At the r²SCAN level, gallium vanadate (space group Pnc2, no. 30) shows a volume of 9.8 Å³ per atom.